{"formula": "Zr3SnO8", "sg": "Ia-3", "xc": "DFT-PBEsol", "total magnetic moment per atom [Bohr magnetons per atom]": 0.0}
{"formula": "Sm2MnInO6", "sg": "P2_1/c", "xc": "r2SCAN+U", "remark": "4f moments left out; the magnetic order is undecided", "total magnetic moment per atom [Bohr magnetons per atom]": 0.4}
{"formula": "Sr16Bi7PdPtSc7O48", "sg": "P-1", "xc": "r2SCANh", "total magnetic moment per atom [Bohr magnetons per atom]": 0.0}
{"formula": "Ag2Ru2O7", "sg": "Imma", "xc": "DFT-r2SCAN", "remark": "the magnetic order is undecided", "total magnetic moment per atom [Bohr magnetons per atom]": 0.1}
{"formula": "Ga3MoTe5", "sg": "P312", "xc": "r2SCAN+rVV10", "total magnetic moment per atom [Bohr magnetons per atom]": 0.0}
{"formula": "NiCuAs2", "sg": "P-3m1", "xc": "DFT-r2SCAN", "total magnetic moment per atom [Bohr magnetons per atom]": 0.0}
{"formula": "MnReO5", "sg": "P2_1/c", "xc": "DFT-r2SCAN", "total magnetic moment per atom [Bohr magnetons per atom]": 0.0}
{"formula": "BaRh2P4", "sg": "I4/mmm", "xc": "DFT-r2SCAN", "total magnetic moment per atom [Bohr magnetons per atom]": 0.0}